When the band of the rock of GeH3 bonded to Ge (2 modes per cell) at the reacting site after the step GeH4(g) → GeH3* + H* (at neighbouring atoms of two dimers in one row (bare Si and bare Ge)) on adsorbate-free Si(001)-(2x1) (simulation cell of 2.4 nm²) is calculated with rev-vdW-DF2 (remark: not checked against measurements; the product may have lower forms), the infrared intensity (per cell, field normal to the surface) is 0.5 km/mol.

When a Zn atom (bonded to 4 O; 2.27 Å from the defect) at an O vacancy (charge +2; the missing O was bonded to 1 In, 1 Ga and 1 Zn; nearest metals Zn at 2.3 Å, In at 2.6 Å, Ga at 2.7 Å, Zn at 3.2 Å and In at 3.4 Å) in InGaZnO$_4$ in the amorphous state is calculated with LAK on r²SCAN geometries (remark: such values missed their lab check; a learned potential made the glass), the quadrupole coupling C_Q of ⁶⁷Zn is 33.5 MHz.

We ran HSE06 at r²SCAN's lattice on the Cl$_{\mathrm{O}}$–H$_{\mathrm{i}}$ complex in alpha-aluminium oxide (space group R$\bar{3}$c, rhombohedral) (charge +2, C1 symmetry, local vibrational mode: the highest of 3, mainly a stretch of O-H) (remark: rough, as the stretch pulls hard on its neighbours) and found that its harmonic wavenumber is 3389 cm-1.

When CaZrO$_3$ (perovskite) ((001) thin film, -2% in-plane biaxial strain, P21/m, pseudocubic setting with a ≤ b, single domain, clamped cell, 0 K) is calculated with r²SCAN+rVV10 with PBEsol's Born charges and ε∞ (remark: not checked against measurements), the permittivity between fields of ±1 MV/cm (normal to the film) is 35.2, the polarization induced by 1 MV/cm (normal to the film) is 3.03 μC/cm² and the energy density stored at 1 MV/cm (normal to the film) is 1.50 J/cm³.